Computed values

Compound  Symmetry  Theory  Crystallographic density Dx [g/cm^3]  Signed distance to the hull of all other phases (positive above) [meV atom⁻¹]  Cohesive energy [eV per atom]
BaTe3 (barium tritelluride)  P-421m  r2SCAN+rVV10  6.14  -9  3.49